{"formula": "(pentafluorophenyl)silver(I) (AgC6F5)", "sg": "Cmcm", "case": "B atom occupying a C lattice site (site 1 of 4), dopant: B, 8.33%", "xc": "MGGAC", "M_tot per cell [Bohr magnetons]": 0.998, "highest spin magnetic moment among all atomic sites [Bohr magnetons]": 0.206}
{"formula": "(100) AgCuHgSiS4 surface", "sg": "I-4", "case": "11.0 Å slab", "xc": "DFT (LDA)", "electron work function [eV]": 5.70}